Within r2SCAN+rVV10, LuSCl (space group Pmmn) is found to have a ρ$_{calc}$ of 5.35 g/cc, an energy relative to the most stable decomposition products of -11 meV per atom and an E$_{coh}$ of 5.47 eV/atom.

Within r2SCAN+U, CoMn$_{2}$O$_{6}$ (space group P4$_{2}$/mnm) is found to have a ρ$_{calc}$ of 5.42 g/cc and an energy relative to the most stable decomposition products of 65 meV per atom.

Within r2SCAN+U, CaCuMn$_{2}$O$_{6}$ (space group Cmmm) is found to have a ρ$_{calc}$ of 4.99 g/cc and an energy relative to the most stable decomposition products of 40 meV per atom.

Within r²SCAN, YRh$_{2}$H$_{6}$ (space group C2/m) is found to have a ρ$_{calc}$ of 6.19 g/cc, an energy relative to the most stable decomposition products of 21 meV per atom, an E$_{coh}$ of 3.61 eV/atom and an electronic DOS g(E$_{F}$) of 0.09 per eV per atom.

silica (space group Fdd2) was studied in GGA-PBE, where its ρ$_{calc}$ equals 2.42 g/cc, its energy relative to the most stable decomposition products equals 17 meV per atom and its E$_{coh}$ equals 6.37 eV/atom. Experimentally, SiO2 (phase not stated) has a density of 2.65 g/cm³ (crystalline) and a cohesive energy of 433 kcal/mol.

Within GGA-PBE, Sc2RuIn (space group Fm-3m) is found to have a ρ$_{calc}$ of 6.58 g/cc, an energy relative to the most stable decomposition products of 140 meV per atom, an E$_{coh}$ of 4.76 eV/atom and an electronic DOS g(E$_{F}$) of 0.57 per eV per atom.

Ruddlesden-Popper Ba$_{2}$RuO$_{4}$ was studied in r²SCAN, where its ρ$_{calc}$ equals 6.82 g/cc, its energy relative to the most stable decomposition products equals -10 meV per atom, its E$_{coh}$ equals 5.40 eV/atom and its electronic DOS g(E$_{F}$) equals 0.28 per eV per atom.

Th$_{3}$O$_{5}$S (space group P-3m1) was studied in r2SCAN+rVV10, where its ρ$_{calc}$ equals 8.85 g/cc and its E$_{coh}$ equals 7.92 eV/atom.

Within r²SCAN, LaB3O6 (space group P63) is found to have a ρ$_{calc}$ of 4.91 g/cc, an energy relative to the most stable decomposition products of 128 meV per atom and an E$_{coh}$ of 6.81 eV/atom. In the lab, LaB3O6 (C2/c) shows a density of 4.219 g/cm³ (single crystal, calculated from X-ray cell).

Within r²SCAN, La$_{2}$MnAs$_{2}$Te (space group Pmmn) is found to have a ρ$_{calc}$ of 5.85 g/cc, an E$_{coh}$ of 4.58 eV/atom and an electronic DOS g(E$_{F}$) of 0.02 per eV per atom.

Within GGA-PBE, cubic perovskite BaNbO$_{3}$ is found to have a ρ$_{calc}$ of 6.60 g/cc, an energy relative to the most stable decomposition products of -30 meV per atom, an E$_{coh}$ of 6.49 eV/atom and an electronic DOS g(E$_{F}$) of 0.26 per eV per atom.

LaZnSn (space group P63/mmc) was studied in GGA-PBE, where its ρ$_{calc}$ equals 6.72 g/cc, its energy relative to the most stable decomposition products equals 47 meV per atom, its E$_{coh}$ equals 3.46 eV/atom and its electronic DOS g(E$_{F}$) equals 0.83 per eV per atom.

Within r²SCAN, double perovskite Sr$_{2}$InIrO$_{6}$ is found to have a ρ$_{calc}$ of 7.31 g/cc, an energy relative to the most stable decomposition products of 5 meV per atom and an E$_{coh}$ of 5.08 eV/atom.

Within r²SCAN, spinel zinc thiochromite (space group Fd-3m) is found to have a ρ$_{calc}$ of 3.95 g/cc, an energy relative to the most stable decomposition products of -46 meV per atom and an E$_{coh}$ of 3.97 eV/atom. In the lab, it shows a density of 4.045 g/cm³ (kalininite, spinel, natural mineral with minor Cu, V and Sb, calculated from X-ray cell).

Within r²SCAN, Mg$_{5}$BeN$_{4}$ (space group Pm) is found to have a ρ$_{calc}$ of 2.71 g/cc and an E$_{coh}$ of 4.03 eV/atom.

Within r²SCAN, NaSbTe$_{2}$ (space group C2/c) is found to have a ρ$_{calc}$ of 4.97 g/cc, an energy relative to the most stable decomposition products of -30 meV per atom and an E$_{coh}$ of 2.58 eV/atom. Experiment gives NaSbTe2 (cubic, Fm-3m) a density of 5.24 g/cm³ (X-ray density, metastable, quenched).